Computed values

HISS run on Ga4In3P4As3 (#160) finished: computed widest gap near the Fermi level = 1.234 eV, computed gap between filled and empty levels = 1.234 eV